{"compound": "Sn2In3Mg3", "space_group": "Pmmm", "method": "r2SCAN", "mean net atomic charge of Mg from Bader analysis [e]": 1.44, "mean net atomic charge of In from Bader analysis [e]": -0.62, "mean net atomic charge of Sn from Bader analysis [e]": -1.22}